## fluorinated alpha-Al2O3 (0001) bearing 5.1 on-top F/nm² and 5.1 bridge-bonded F/nm², recoil ejection of Al from the surface, surface-normal outward recoil, Er = 24.94 eV, Al with 5 Al-O / 1 Al-F bonds to the surface, 3.24 Å below the topmost atom, lateral cell 1.37 nm², 0 K, one trajectory
r²SCAN molecular dynamics results
kinetic energy of the Al along the normal (at 4.1 fs): 22.55 eV
kinetic energy of the Al along the normal (at 8.49 fs): 19.63 eV
kinetic energy of the Al along the normal (at 12.35 fs): 18.12 eV
kinetic energy of the Al along the normal (at 17.22 fs): 15.64 eV
kinetic energy of the Al along the normal (at 21.62 fs): 13.07 eV
kinetic energy of the Al along the normal (at 27.46 fs): 10.56 eV